Calculated properties

initially bare GaN(10-10), after replacing 2 N by 3 O at 3.0 places per nm², 0.99 nm² cell by r²SCAN+rVV10 -> broken backbonds per supercell 0
initially bare 4H-SiC(11-20), after adsorbing 14.9 Br per nm², 1.07 nm² cell by r²SCAN+rVV10 (remark: a rebuilt layer, which a real surface needn't reach) -> broken backbonds per supercell 15